First-principles data

When AgSc4AlSe8 (space group P-42m) is calculated with DFT-PBEsol, the lowest Γ-point phonon frequency excluding acoustic modes (imaginary reported as negative) is 13.63 cm^-1. We ran PET-MAD-S 1.6 (machine-learned potential) on Pd5Cu4 (space group I4/mmm) and found that its lowest Γ-point phonon frequency excluding acoustic modes (imaginary reported as negative) is 101.5 cm^-1. We ran MACE-MPA-0 (machine-learned potential) on V5CoPb2 (space group P-4m2) and found that its lowest Γ-point phonon frequency excluding acoustic modes (imaginary reported as negative) is 46.78 cm^-1. When Ca3PtCu (space group P2_1/m) is calculated with PET-OMAD-S (machine-learned potential), the lowest Γ-point phonon frequency excluding acoustic modes (imaginary reported as negative) is 51.23 cm^-1. We ran SevenNet-0 (machine-learned potential) on Fe7Co (space group I4/mmm) and found that its lowest Γ-point phonon frequency excluding acoustic modes (imaginary reported as negative) is 105.4 cm^-1. We ran PET-OMat-S (machine-learned potential) on Mg2Zn2S3Te (space group Pmmm) and found that its lowest Γ-point phonon frequency excluding acoustic modes (imaginary reported as negative) is -123.1 cm^-1. We ran PET-OMAD-S (machine-learned potential) on CuGa2Te4 (space group P-42m) and found that its lowest Γ-point phonon frequency excluding acoustic modes (imaginary reported as negative) is 55.77 cm^-1. When GdTiO3 (space group P63/mmc) is calculated with MACE-MPA-0 (machine-learned potential), the lowest Γ-point phonon frequency excluding acoustic modes (imaginary reported as negative) is 65.77 cm^-1. When C4Te6 (space group P2_1/c) (at 2 GPa) is calculated with rVV10, the lowest Γ-point phonon frequency excluding acoustic modes (imaginary reported as negative) is 31.16 cm^-1. We ran DFT-PBEsol on Zr7W6O30 (space group P3) (on the lattice of Ti7W6O30) and found that its lowest Γ-point phonon frequency excluding acoustic modes (imaginary reported as negative) is 44.57 cm^-1. When ferroelectric LiTaO3 (space group R3c) is calculated with DFT-PBEsol, the lowest Γ-point phonon frequency excluding acoustic modes (imaginary reported as negative) is 140.4 cm^-1, the one-third of the trace of the high-frequency dielectric tensor is 5.188, the n_avg (long-wavelength limit, mean over directions) is 2.278 and the refractive index difference ne − no is 0.032. Measurements on it find an electronic permittivity of 4.53 (single crystal, along c, 300 K, infrared reflectivity fit), a refractive index of 2.176 (single crystal, n0) and a size of the birefringence of 0.002 (at 632.8 nm). We ran DFT-r2SCAN on La3Al2In4 (space group C2/m) and found that its lowest Γ-point phonon frequency excluding acoustic modes (imaginary reported as negative) is 27.52 cm^-1. We ran PET-MAD-S 1.6 (machine-learned potential) on ZnPb3Se2Te2 (space group R3m) and found that its lowest Γ-point phonon frequency excluding acoustic modes (imaginary reported as negative) is -26.52 cm^-1. When MnSiAl2 (space group I4/mmm) is calculated with MACE-MPA-0 (machine-learned potential), the lowest Γ-point phonon frequency excluding acoustic modes (imaginary reported as negative) is 177.8 cm^-1. We ran PET-OMat-S (machine-learned potential) on a two-dimensional (2D) nanosheet of SnZrS2Se2 (on the lattice of SnGeS2Se2) and found that its lowest Γ-point phonon frequency excluding acoustic modes (imaginary reported as negative) is -42.61 cm^-1. When BaSr2MgP2O (space group I4mm) is calculated with MACE-MPA-0 (machine-learned potential), the lowest Γ-point phonon frequency excluding acoustic modes (imaginary reported as negative) is -144.7 cm^-1. We ran BLYP+D3(BJ) on Cd3SSeTe (space group Imm2) and found that its lowest Γ-point phonon frequency excluding acoustic modes (imaginary reported as negative) is 23.51 cm^-1. We ran PET-OMat-S (machine-learned potential) on RbLaAs (space group Imm2) and found that its lowest Γ-point phonon frequency excluding acoustic modes (imaginary reported as negative) is -55.46 cm^-1. When Mn3HgS2Se2 (space group R3m) is calculated with SevenNet-0 (machine-learned potential), the lowest Γ-point phonon frequency excluding acoustic modes (imaginary reported as negative) is 25.54 cm^-1. When C3H5NSe2 (space group P-1) is calculated with HSE06+D3(BJ), the lowest Γ-point phonon frequency excluding acoustic modes (imaginary reported as negative) is 34.97 cm^-1. When MgAlInPbO6 (space group R3) is calculated with MACE-MPA-0 (machine-learned potential), the lowest Γ-point phonon frequency excluding acoustic modes (imaginary reported as negative) is 144.7 cm^-1. We ran DFT-r2SCAN on NaCrTe2 (space group P-3m1) and found that its lowest Γ-point phonon frequency excluding acoustic modes (imaginary reported as negative) is 106.5 cm^-1. We ran SevenNet-l3i5 (machine-learned potential) on HfZr2Pt4As4 (space group Pm) and found that its lowest Γ-point phonon frequency excluding acoustic modes (imaginary reported as negative) is 42.49 cm^-1. When LiF2H (space group R-3m) is calculated with DFT-PBEsol, the lowest Γ-point phonon frequency excluding acoustic modes (imaginary reported as negative) is 156.1 cm^-1, the one-third of the trace of the high-frequency dielectric tensor is 1.932, the n_avg (long-wavelength limit, mean over directions) is 1.390 and the refractive index difference ne − no is 0.100. As measured, LiF2H (R-3m) has a refractive index of 1.408 (at 589 nm, greatest principal value).